Crystal	Symmetry	System	Theory	Remark	Result
Fe4TaHf5	P4/mmm	-	HSE06	-	D(E) averaged from about 0.2 eV below to about 0.2 eV above EF 0.314 states/eV per atom
SnGa2ZnSr (100) surface	Imm2	4.5 Å thick film	PBEsol	doubtful	D(E) averaged from about 0.2 eV below to about 0.2 eV above EF 0.560 states/eV per atom
CoBaSi2 (100) surface	Pmmn	5.8 Å thick film	HSE06	-	D(E) averaged from about 0.2 eV below to about 0.2 eV above EF 0.479 states/eV per atom
SrMg2Ag4	I4/mmm	(100) surface, 3.6 Å film	PBEsol	doubtful	D(E) averaged from about 0.2 eV below to about 0.2 eV above EF 0.516 states/eV per atom
PtZn3	-	(100) film, about 8 Å thick, with Pd for the outermost Pt	HSE06	doubtful	D(E) averaged from about 0.2 eV below to about 0.2 eV above EF 0.221 states/eV per atom
HgNaCsF6	P312	-	LDA	-	D(E) averaged from about 0.2 eV below to about 0.2 eV above EF 1.197 states/eV per atom
Zn2PdLaSi (100) surface	Imm2	8.5 Å thick film	r2SCAN	-	D(E) averaged from about 0.2 eV below to about 0.2 eV above EF 0.443 states/eV per atom
Ni3Si4 (010) surface	C2/m	5.4 Å thick film	LDA	-	D(E) averaged from about 0.2 eV below to about 0.2 eV above EF 0.399 states/eV per atom
BaNiSi	P4/nmm	(100) surface, 12.0 Å film	rMS-RPBEl	-	D(E) averaged from about 0.2 eV below to about 0.2 eV above EF 0.778 states/eV per atom
YFe2Ge2	I4/mmm	(100) surface, 5.9 Å film	r2SCAN	-	D(E) averaged from about 0.2 eV below to about 0.2 eV above EF 0.515 states/eV per atom; electron spin polarization in an energy window around EF 17.64 %; maximum spin magnetic moment on a single atom 2.401 μ_B
CoRh4 (11-20) surface	R-3m	6.6 Å thick film	PBEsol	-	D(E) averaged from about 0.2 eV below to about 0.2 eV above EF 1.659 states/eV per atom; electron spin polarization in an energy window around EF -10.88 %; maximum spin magnetic moment on a single atom 1.940 μ_B
La3NTeSe (010) surface	P21/m	6.3 Å thick film	r2SCAN+SOC	-	D(E) averaged from about 0.2 eV below to about 0.2 eV above EF 0.741 states/eV per atom